Computed values

Compound & Case & Theory & Remark & Electronic contribution to the mean static polarizability [Å3] \\
\hline
gaseous MoO2(NEtMe) & name: (ethylmethylamido)dioxomolybdenum & ωB97M-V without VV10//ωB97X-D3(BJ) & not checked against measurements & 13.9 \\
gaseous Al(NMe2) & name: (dimethylamido)aluminium & ωB97M-V without VV10//ωB97X-D3(BJ) & not checked against measurements & 11.5 \\
gaseous TiCp(NH2) & name: amido(cyclopentadienyl)titanium & ωB97M-V without VV10//ωB97X-D3(BJ) & not checked against measurements & 15.2 \\
gaseous ZrOCl2 & name: dichlorooxozirconium & ωB97M-V without VV10//ωB97X-D3(BJ) & not checked against measurements & 9.97 \\
gaseous RhF2 & name: rhodium difluoride & ωB97M-V without VV10//ωB97X-D3(BJ) & not checked against measurements & 4.50 \\
gaseous CFI & name: fluoroiodomethylene & ωB97M-V without VV10//ωB97X-D3(BJ) & not checked against measurements & 7.72 \\
gaseous InCl2(OMe) & name: dichloro(methoxo)indium & ωB97M-V without VV10//ωB97X-D3(BJ) & not checked against measurements & 11.8 \\
gaseous MoMeCl3 & name: trichloro(methyl)molybdenum & ωB97M-V without VV10//ωB97X-D3(BJ) & not checked against measurements & 15.0 \\
gaseous PdBr & name: palladium monobromide & ωB97M-V without VV10//ωB97X-D3(BJ) & not checked against measurements & 7.59 \\
gaseous GeH3(NHtBu) & name: (tert-butylamino)germane & ωB97M-V without VV10//ωB97X-D3(BJ) & not checked against measurements & 13.6 \\
gaseous HfMe & name: methylhafnium & ωB97M-V without VV10//ωB97X-D3(BJ) & not checked against measurements & 15.6 \\
gaseous Mo(iPrCp)H2 & name: dihydrido(isopropylcyclopentadienyl)molybdenum & ωB97M-V without VV10//ωB97X-D3(BJ) & not checked against measurements & 19.7 \\